DFT results

compound, system, theory, remark, quadrupole coupling C_Q of ¹⁷O [MHz]
amorphous InGaZnO4 of low density (5.53 g/cm³), "O atom (bonded to 1 In, 1 Ga and 1 Zn; 3.12 Å from the defect) at interstitial H (charge -1; as H on metal; nearest metals In at 1.9 Å, In at 2.3 Å, Ga at 3.2 Å, In at 3.2 Å and In at 3.3 Å)", HSE06 on r²SCAN geometries, such values missed their lab check; a learned potential made the glass; usually not the lowest form at this charge, 4.94